rMS-RPBEl predicts that a neutral N vacancy in Hf3C2N (P-3m1) (54-atom cell) has a density of states within about 0.4 eV of the Fermi energy of 0.158 states/eV per atom.
EV93 gives a neutral missing Ca atom in Ca2LaGa6 (P-31m, no. 162) (54-atom cell) (remark: doubtful: the cells may differ in a second way, such as a distortion that only some of them made, so their differences needn't come from the stated change) a density of states within about 0.4 eV of the Fermi energy of 0.496 states/eV per atom.
HISS gives the (110) surface of KSrRhH6 (F-43m) (8.1 Å film) an ionization potential (IP) of 6.28 eV.
PET-OMAD-S (machine-learned potential) predicts that CuAgAl12 (C2/m, no. 12) has a bulk modulus K of 84 GPa.
DFT (PBEsol) predicts that VRh(001) (P2/m, no. 10) (19.5 Å film) has a density of states within about 0.2 eV of the Fermi energy of 0.915 states/eV per atom.
DFT (PBEsol) gives KIn2F7 (Cmmm) a G_VRH of 24.11 GPa, a modulus of elasticity (Hill average) of 65.54 GPa, a highest Γ-point phonon frequency of the simulation cell of 561.6 cm⁻¹, a VRH Poisson's ratio of 0.359, a polycrystalline P-wave velocity of 4.973 km/s and a transverse elastic wave velocity in the polycrystal of 2.332 km/s.
DD-r²SCANH predicts that neutral interstitial He in MnTiF6 (Fm-3m, no. 225) (32-atom cell) has a computed widest gap in the density of states around E_F of 6.159 eV, a computed highest occupied to lowest unoccupied eigenvalue gap of 6.159 eV, a net spin magnetization integrated over the cell of 20 Bohr magnetons and a max. atomic spin moment m_s of 4.500 Bohr magnetons.
mBEEF gives LaCr2Si2C (P4/mmm, no. 123) a magnetization M of 0.41 μB/atom.
DFT (r2SCAN) predicts that a Mn-on-Ti substitution (6-fold site) in Ti3AlN2 (P63/mmc, no. 194) (1 in 24) has an a-axis lattice constant of 2.987 angstrom, a lattice constant c of 18.47 angstrom, a mean distance between the dopant and its 6 nearest neighbours of 2.177 angstrom and a relative change in mean atomic volume of 0.350 %.
hybrid DFT (HSE06) predicts that neutral Te on the Zn site in CdZnSeTe (I212121, no. 24) (32-atom cell) has a computed widest gap in the density of states around E_F of 1.292 eV and a computed highest occupied to lowest unoccupied eigenvalue gap of 1.292 eV.
hybrid DFT (HSE06) gives a Ta-on-Fe substitution (next to 4 Fe and 4 Si) in gupeiite (Fe3Si) (1 in 24) a density of states within about 0.4 eV of the Fermi energy of 0.332 states/eV per atom, a spin polarization near the Fermi level of -16.34 %, a net spin magnetization integrated over the cell of 58.51 Bohr magnetons and a max. atomic spin moment m_s of 3.189 Bohr magnetons.
DFT (PBEsol) gives a N-on-S substitution in a sheet of GeS (3.7% N) (remark: doubtful: a missing or small moment may come from starting with too little spin, or none) a density of states within about 0.4 eV of the Fermi energy of 0.105 states/eV per atom.
hybrid DFT (HSE06) gives a W-on-Pt substitution in fluorite-type PtSn2 (1 in 8) a density of states within about 0.4 eV of the Fermi energy of 0.335 states/eV per atom.
HSE12s predicts that MgZrRh(100) (P4/nmm, no. 129) (9.7 Å film) has an electron work function of 3.75 eV.
MS-PBEl gives the (11-20) surface of MgHg3SeTe3 (R3m) (11.3 Å film) a computed lowest direct bandgap of 0.756 eV.
hybrid DFT (HSE06) predicts that MgMnCu2S4(100) (I-42m, no. 121) (5.3 Å film) (remark: doubtful) has a computed E_g of 0.35 eV.